Simulation summary

According to DFT (r2SCAN), Co substituting for Sn in IrSn2 (Fm-3m) (1 in 16) has a lattice constant a of 6.329 Å, an average nearest-neighbor distance at the 4-coordinate dopant site of 2.702 Å and a per-atom volume change ΔV/V0 of -1.522 %. According to HISS, FrHPo (Amm2, #38) has a calculated band gap Eg of 0.00 eV. At the SCAN+rVV10 level, a (0001)-oriented film of Rh2In3 (approximately 11 Å thick, with Cd on the outermost In sites) shows a calculated band gap Eg of 0.00 eV. According to DFT (r2SCAN), the (110) surface plane of Ni2AgSi (P4/mmm, #123) (3.9 Å slab) has a surface energy per unit area of 1.52 J/m^2.